Simulation summary

| formula | theory | remark | mass per unit volume [g/cc] | average atomic coordination | mean bond length [Å] | formation energy per atom (E_form) [eV/atom] |
|---|---|---|---|---|---|---|
| amorphous Ni65Ta30B5 | r2SCAN meta-GGA | a learned potential made the glass | 12.31 | 12.0 | 2.597 | -0.152 |